tetragonal Bi3O4Br (space group P4/mmm) / vdW-DF3-opt2 / C13 33.20 GPa / C33 76.91 GPa / C44 24.40 GPa / Poisson's ratio from the Hill-averaged bulk and shear moduli 0.281 / longitudinal acoustic velocity (polycrystalline average) 3.582 km/s / isotropic aggregate VS 1.976 km/s
orthorhombic C6H13ClN2 (space group Cmc2_1), at a pressure of 3 GPa / r2SCAN+D3(BJ) / lowest Γ-point phonon frequency excluding acoustic modes (imaginary reported as negative) 75.32 1/cm
trigonal RaPb2P2 (radium lead phosphide) (space group P-3m1) / r²SCAN (remark: doubtful) / electron band mass 0.44 m0
tetragonal CaCoGe (calcium cobalt germanide) (space group P4/nmm), at a pressure of 6 GPa / r²SCAN / average volume per atom 17.3 Å³ per atom
KBrI6 (space group C2/m) / B1WC / calculated lowest direct band-gap energy E_dir 2.173 eV
monoclinic MoAu4 intermetallic (space group C2/m) / PBEsol / D(E) averaged from about 0.4 eV below to about 0.4 eV above EF 0.828 states/eV per atom / largest on-site spin moment 1.305 Bohr magnetons
PtCo2PdNi4 (space group Pmmm), -0.5% uniaxial strain along [100] / PBEsol+DMFT / maximum long-time d-shell magnetic moment in the paramagnetic phase 1.502 Bohr magnetons / maximum equal-time d-shell moment 1.846 Bohr magnetons / quasiparticle mass enhancement 3.144
tetragonal URh2Pb2 intermetallic (space group I4/mmm) / HISS / net magnetic moment μ 0.00 μ_B/atom